[DFT (PBE)] Al₃In₂GaTe₂Se₄, free-standing 2D crystal (remark: doubtful): ionization energy = 5.81 eV
[DFT-LDA] ZnF₂ (zinc difluoride), (001) slab, ~8 Å thick, outermost Zn replaced by Hg: E_vac − E_CBM = 5.03 eV